Simulation summary

With LAK on r2SCAN geometries, we obtain for a metal with a share of the trapped electrons at an O vacancy (charge 0) in amorphous In-Ga-Zn-O (In:Ga:Zn = 1:1:4) (remark: such values missed their lab check; a learned potential made the glass; some sites include a lasting rearrangement of the glass) a size of the quadrupole coupling C_Q of ⁷¹Ga (mean over 12 sites where that is Ga) of 17.6 MHz, a size of the quadrupole coupling C_Q of ⁷¹Ga (lowest of 12 sites where that is Ga) of 8.5 MHz, a size of the quadrupole coupling C_Q of ⁷¹Ga (highest of 12 sites where that is Ga) of 34.8 MHz and a scatter (1σ) of the size of the quadrupole coupling C_Q of ⁷¹Ga (over 12 sites where that is Ga) of 7.5 MHz.
With LAK on r2SCAN geometries, we obtain for the nearest metal to an H on metal at interstitial H (charge -1) in amorphous Ga-Zn mixed oxide with a molar Ga-to-Zn ratio of 5:1 (remark: such values missed their lab check; a learned potential made the glass; some sites include a lasting rearrangement of the glass; most sites probably have a lower form) a size of the quadrupole coupling C_Q of ⁷¹Ga (highest of 26 sites where that is Ga) of 35.7 MHz, a scatter (1σ) of the size of the quadrupole coupling C_Q of ⁷¹Ga (over 26 sites where that is Ga) of 7.4 MHz, a size of the quadrupole coupling C_Q of ⁷¹Ga (mean over the 11 sites where it's bonded to 3 O and 1 H) of 21.5 MHz and a size of the quadrupole coupling C_Q of ⁷¹Ga (mean over the 13 sites where it's bonded to 4 O and 1 H) of 22.8 MHz.